Computed values

PBEsol on HSE06 geometries predicts that a Ca–Ta defect pair (CaHf–TaHf) in monoclinic HfO2 (charge -2, spin 1/2, about C1 symmetry, nucleus: Hf with 7 O at 2.04 to 2.24 Å, 3.58 Å from the atom with the most spin) has a net unpaired spin inside the atomic Voronoi polyhedron of 0.007 electrons. HSE06 gives a Mg–Ti defect pair (MgSi–TiSi) in 4H-SiC (space group #186) (4H polytype, charge 0, spin 1, on the quasi-cubic site of Si and the quasi-cubic site of Si, about C1 symmetry, nucleus: Ti with 4 C at 1.91 to 2.03 Å, part of the defect, 4.98 Å from the atom with the most spin) (remark: the ground state is unsure) a net unpaired spin inside the atomic Voronoi polyhedron of 0.032 electrons and a d-orbital spin population in the atom's PAW sphere of 0.033 electrons.